Computed values

When wurtzite Ga0.75Sc0.25N with Y on 16.7% of the cation sites (stress-free, one quasi-random Ga28Sc12Y8N48 cell, single domain) is calculated with PBEsol (remark: not checked against measurements), the piezoelectric tensor element e33 is 2.34 C/m2, the piezoelectric tensor element e31 is -0.60 C/m2, the piezoelectric tensor element e15 is -0.28 C/m2 and the e31,f is -2.18 C/m2.

We ran binary-encounter-Bethe (BEB) theory on Hartree-Fock orbitals with an ωB97M-V threshold on gaseous TaCl2Br (name: bromodichlorotantalum) (remark: not checked against measurements; Hartree-Fock's electronic state may differ from DFT's; a ground state's spin is unsure) and found that its peak value of the total electron ionisation cross-section Q_ion is 14.2 Å² and its peak position of the electron-impact ionization cross section is 68 eV.

We ran harmonic transition-state theory on rev-vdW-DF2 on SiClF3_ads → SiF3_ads + Cl_ads on silicon-terminated tetragonal WSi2(112) (remark: this method missed its lab check on barriers) and found that its log10(k_f/s⁻¹) at 200 °C is 6.8, its log10(k_f/s⁻¹) at 300 °C is 7.7, its log10(k_f/s⁻¹) at 400 °C is 8.3, its log10 of the backward rate constant in site⁻¹ s⁻¹ at 300 °C and unit coverages is -3.3 and its log10 of the reaction probability per gas-surface collision at 300 °C is -5.9.

When monoclinic (P21/c) HfO2 with Gd on 6.25% of the cation sites and compensating vacancies on 1.56% of the O sites (clamped to the polar phase's (111) plane at -1% biaxial strain, in its own lowest orientation, one quasi-random Hf30Gd2O63 cell) is calculated with r²SCAN+rVV10 (remark: the monoclinic phase is strongly distorted), the average AIM (Bader) charge of Gd is 2.22 e, the average AIM (Bader) charge of Hf is 2.73 e and the average AIM (Bader) charge of O is -1.37 e.